formula; case; method; Ru 4d character of the added electron's orbital in the geometry-optimised anion [%]; RMS radius of the excess-electron orbital in the relaxed anion [angstrom]
gaseous Ru(allyl)Br; name: (allyl)bromoruthenium; ωB97M-V//ωB97X-D3(BJ); 98; 1.1